Task: estimate the TPSS result for tetragonal Ba₂TiSnO₆ (#123) (+3% [100] uniaxial strain).
Answer: calculated Eg (direct) 2.870 eV

Task: estimate the PBE result for trirutile ZnTa₂O₆ (-1.6% [110] uniaxial strain).
Answer: calculated Eg (direct) 2.783 eV
In the lab, unstrained ZnTa2O6 (Pbcn) shows a band gap of 4.36 eV.

Q: What does GW (G0W0@PBE) give for Al2PAs (R3m) (+1% biaxial strain in the (0001) plane, other dimensions held)?
A: The calculated Eg (direct) is 2.953 eV.

Q: What does GW (G0W0@PBE) give for trigonal ordered Hf₀.₅Ti₀.₅S₂ (#164) ((0001) plane strained biaxially by +2%, remaining dimensions unchanged)?
A: The calculated Eg (direct) is 1.310 eV.

Task: estimate the HSE06 result for rhombohedral ordered Mg₃P₀.₅As₁.₅ (#166).
Answer: calculated Eg (direct) 1.460 eV

Task: estimate the HSE06@PBE result for tetragonal CsBiZr₂O₆ (#123).
Answer: calculated Eg (direct) 4.119 eV

Task: estimate the PBE result for monoclinic WAs₂O₇ (#14) ((010) plane strained biaxially by +2.4%, remaining dimensions unchanged).
Answer: calculated Eg (direct) 2.821 eV

Task: estimate the LDA (VWN) result for trigonal ordered Sc₀.₅Al₀.₅N (#156).
Answer: calculated Eg (direct) 3.174 eV

Q: What does revPBE+D3(BJ) give for TeSe5 (P1) (-3% uniaxial strain along [001])?
A: The calculated Eg (direct) is 0.479 eV.

Task: estimate the PBE0@PBE result for tetragonal ordered Ge₂.₅Si₀.₅N₄ (#82) ((001) plane strained biaxially by +2.4%, remaining dimensions unchanged).
Answer: calculated Eg (direct) 3.937 eV

Q: What does PBEsol give for trigonal Hg₂ZnS₂Se (#156) (-3% [11̄00] uniaxial strain) (remark: doubtful: the gap is so narrow that the bands may be crossed or inverted)?
A: The calculated Eg (direct) is 0.058 eV.

Q: What does B3LYP give for tetragonal ordered SbOBr₀.₅I₀.₅ (#99)?
A: The calculated Eg (direct) is 2.829 eV.

Q: What does HSEsol give for tetragonal BaSnO₂ (#99)?
A: The calculated Eg (direct) is 1.965 eV.

Q: What does PBE0@PBE give for zinc-blende ZnS?
A: The calculated Eg (direct) is 4.139 eV.
Experiment gives it a band gap of 3.6 eV (sphalerite, at Γ).

Q: What does PBE give for YAlO3 (R-3c)?
A: The calculated Eg (direct) is 5.185 eV.

Task: estimate the PBE result for rhombohedral ordered In₀.₅GaAl₀.₅O₃ (#146).
Answer: calculated Eg (direct) 2.903 eV